Computed values

Within r2SCAN meta-GGA, the (0001) surface of AlN [P63mc] (wurtzite structure, 19.9 Å slab, with a stepped cut in a cell of 6.21 × 6.21 Å at 60°, on one of the slab's two faces, for the Al atom 1.24 Å below the outermost atom) (remark: may depend on the slab's thickness) is found to have a Bader charge of 2.42 e and a nearest Al–N separation of 1.96 Å. A (111) slab of cubic strontium oxide (SrO) [Fm3̄m, #225] (17.9 Å slab with stepped termination, surface cell a = 7.30 Å, b = 7.30 Å, γ = 60°, one of its two surfaces, O site at depth 1.33 Å from the outermost atom) was studied in r2SCAN meta-GGA (remark: may depend on the slab's thickness), where its Bader charge equals -1.51 e and its nearest O–Sr separation equals 2.309 Å. A (101) slab of tetragonal titanium trialuminide (TiAl₃) [I4/mmm, #139] (D0₂₂, stepped cleavage, slab 17.4 Å thick, 5.06 Å × 7.40 Å oblique cell (73°), Ti lying 1.60 Å under the outermost atom) was studied in r2SCAN meta-GGA (remark: r2SCAN probably overstates the clean faces' magnetism), where its Bader charge equals 0.89 e, its nearest Ti–Al separation equals 2.699 Å and its local magnetic moment equals 0.50 μB.